Simulation summary

An aluminum–scandium defect pair (AlZr–ScZr) in baddeleyite (zirconium dioxide) (charge -1, spin 1/2, about C1 symmetry, nucleus: Zr with 7 O at 2.05 to 2.31 Å, 2.31 Å from the atom with the most spin) was studied in DD-PBE0 on HSE06 geometries (remark: this charge is never the stable one; the isotropic part lacks core polarization), where its ⁹¹Zr anisotropic hyperfine coupling constant b (A∥ = a + 2b) equals 0.56 MHz. Mn on Hf's site in HfZrO4 in Pc (polar orthorhombic phase, Hf and Zr in alternate (001) planes, charge -2, spin 5/2, about C1 symmetry, nucleus: Zr with 7 O at 2.06 to 2.26 Å, 3.43 Å from the atom with the most spin) was studied in PBEsol on HSE06 geometries (remark: hardly checked against measurements for such a metal; the isotropic part lacks core polarization), where its ⁹¹Zr anisotropic hyperfine coupling constant b (A∥ = a + 2b) equals -0.17 MHz.